formula  symmetry  case  functional  result
WMoC  R3m, No. 160  -  r2SCAN  lowest zone-centre optic mode frequency (negative when imaginary) 135.6 cm^-1; ρ_ab (phonon-limited, 300 K) 11.89 μΩ cm; ρ_c (phonon-limited, 300 K) 18.21 μΩ cm; electron-phonon coupling strength λ 0.489; 300 K electron mean free path 6.558 nm
InAl2P2As  I-4m2  +1.5% biaxial strain in the (001) plane  PBEsol  lowest zone-centre optic mode frequency (negative when imaginary) 78.53 cm^-1; average lattice thermal conductivity at 300 K 24.96 W/(m K); phonon thermal conductivity perpendicular to the c-axis at 300 K 29.50 W/(m K); average lattice thermal conductivity of the isotopically pure crystal at 300 K 25.02 W/(m K)